Computed values

We ran r²SCAN on CuRuAl2 in P4/mmm (4 + 4 superlattice) and found that its E_form is -0.50 eV atom⁻¹.